Q: What does HSE06 hybrid DFT give for Nb6RuAu [#200]?
A: The density of states within about 0.4 eV of the Fermi level is 0.597 states/eV per atom.

Task: estimate the HSE06 hybrid DFT result for Hg substituting for Cd in NaCdSb [P4/nmm] (1 in 8) (remark: doubtful: it includes the strain energy of another functional's geometry).
Answer: substitution energy 0.44 eV

Q: What does HSE06 hybrid DFT give for Hf2ZrN4 [#63]?
A: The lattice constant a is 3.093 Å, the lattice constant b is 10.32 Å, the lattice constant c is 10.36 Å, the density is 10.13 g/cm³, the mean distance to the nearest neighbour is 2.148 Å and the mean distance from Zr to its 6 nearest neighbours is 2.290 Å.

Q: What does r2SCAN+rVV10 give for neutral V_K in K2CrOF5 [#15] (simulation box of 36 atoms)?
A: The net spin moment of the cell is 3 μB and the largest spin moment on one atom is 0.780 μB.

Task: estimate the PBEsol+SOC result for Cd_Sn in ilmenite-type ZnSnO3 (25% Cd doping).
Answer: net spin moment of the cell 1.997 μB, largest spin moment on one atom 0.266 μB and largest orbital moment on one atom, in size 0.021 μB

Task: estimate the DFT (PBEsol) result for Al4N3P [#156].
Answer: density of states within about 0.2 eV of the Fermi level 0.077 states/eV per atom, shear modulus (Hill average) 72.15 GPa, Young's modulus (Hill average) 186.7 GPa, elastic constant C11 250.4 GPa, elastic constant C12 96.56 GPa and elastic constant C13 97.67 GPa

Task: estimate the HISS result for the (11-20) Mn4AlSnC2 surface [#187] (4.4-Å-thick slab) (remark: not the ground state; doubtful).
Answer: work function 3.99 eV

Q: What does r2SCAN meta-GGA give for Hf2Zr4FeSn2 [#38]?
A: The density of states within about 0.4 eV of the Fermi level is 0.895 states/eV per atom and the energy of mixing from Zr6FeSn2 and Hf6FeSn2 in the P-62m structure is 24.27 meV/atom.

Task: estimate the r2SCAN meta-GGA result for neutral V_Ca (next to 2 Au, 6 Ca and 6 Pt) in Ca6Pt5Au [#71] (simulation box of 24 atoms).
Answer: mean outward shift of the defect site's first shell of neighbours 0.051 Å and largest shift of a host atom 0.879 Å

Task: estimate the r2SCAN+SOC result for Pd5Se [#12].
Answer: density of states within about 0.2 eV of the Fermi level 0.736 states/eV per atom

Task: estimate the PET-OMat-S (machine-learned potential) result for the (10-10) surface of Pd4Cu3Ga2 [P-3m1] (10.9 Å film).
Answer: surface energy 1.42 J/m²

Q: What does optPBE-vdW give for YPdZn [P-62m] (remark: doubtful: it includes the strain energy of another functional's geometry)?
A: The energy of formation is -0.77 eV per atom.